Within DD-PBE0 on HSE06 geometries, the C-O pair (C_N–O_N) in wurtzite AlN (defect charge +1, electron spin 1/2, point symmetry ~C1) is found to have a sum of Al atomic spin populations of 0.14 electrons, a sum of C atomic spin populations of 0.61 electrons, a sum of N atomic spin populations of 0.25 electrons and a sum of O atomic spin populations of 0.00 electrons.

Within r2SCAN on HSE06 geometries, substitutional vanadium on the Al site in alpha-Al2O3 [R-3c, no. 167] (defect charge +1, electron spin 1/2, point symmetry ~C1) is found to have a sum of Al atomic spin populations of 0.01 electrons, a sum of O atomic spin populations of 0.03 electrons and a sum of V atomic spin populations of 0.96 electrons.